Calculated properties

1. Ag, (0001) film, about 10 Å thick: r²SCAN density of states N(E) averaged over approximately E_F ± 0.2 eV 0.281 states/eV per atom
2. wurtzite CdS, (10-10) surface plane, 10.7 Å film: HSE06 electron affinity 4.09 eV; vs experiment: CdS (P63mc): electron affinity 4.5 eV (n-type)
3. NiAs-type CuSn, (10-10) surface plane, 14.1 Å film: LDA surface energy γ 1.06 J/m2
4. tetragonal BiIn [P4/nmm, tetragonal], (0 0 1) surface plane, 9.7 Å film: PW91 (remark: doubtful: it includes the strain energy of another functional's geometry) surface energy γ 0.15 J/m2
5. rhombohedral PbCdSSe [R3m, rhombohedral], (11-20) surface plane, 8.2 Å film: HSE06@PBE VBM depth below vacuum 5.28 eV
6. Ga5InSe3Te2S, two-dimensional structure: WC (remark: doubtful: it includes the strain energy of another functional's geometry) enthalpy of mixing from the two-dimensional end members In6Se3Te2S and Ga6Se3Te2S of the same structure type 11.01 meV atom⁻¹
7. hcp Re [P6_3/mmc, hexagonal], W_{Re} center, 1 in 36: PBEsol density of states N(E) averaged over approximately E_F ± 0.4 eV 0.842 states/eV per atom
8. LaAgO2 [P63/mmc]: PBE a 3.841 Å, c-axis lattice parameter 12.36 Å, theoretical density 5.864 g cm⁻³, average nearest-neighbor distance 2.152 Å, smallest interatomic separation 2.053 Å
9. tetragonal HfSiTe [P4/nmm, tetragonal], Se_{Te} center, 1 in 8: r2SCAN+D3(BJ) density of states N(E) averaged over approximately E_F ± 0.4 eV 0.200 states/eV per atom
10. orthorhombic SnGeSe2 [Pmc2_1, orthorhombic]: LDA (remark: doubtful: it includes the strain energy of another functional's geometry) ΔE_f -0.27 eV/atom
11. monoclinic Al2CuAg2 [C2/m, monoclinic], (0 0 1) surface plane, 4.6 Å film: PBE workfunction 4.24 eV
12. Al4P3As [R3m]: r²SCAN (remark: doubtful: it includes the strain energy of another functional's geometry) ΔE_f -0.71 eV/atom
13. trigonal Al2ScN3 [P-3m1, trigonal], Al_{Sc}⁰ center, 36-atom cell: r2SCAN0 (remark: doubtful) theoretical widest band gap in the vicinity of the Fermi level 4.417 eV
14. hexagonal ScLuMg6 [P-6m2, hexagonal], V_{Mg}⁰ center (site 2 of 2), 24-atom cell: PBEsol average outward displacement of the defect's nearest neighbors -0.008 Å, maximum host-atom displacement 0.240 Å
15. tetragonal Al5P4As [I-4, tetragonal], V_{As}⁰ center, 40-atom cell: PBEsol theoretical widest band gap in the vicinity of the Fermi level 1.358 eV, theoretical E_gap (HOMO-LUMO) 0.000 eV
16. rhombohedral GaInSe2 [R3m, rhombohedral], two-dimensional structure, 4 layers: PBE+D3(BJ) average nearest-neighbor distance 2.572 Å, height difference Δz between the highest and lowest atoms 29.50 Å, average layer-to-layer distance 8.128 Å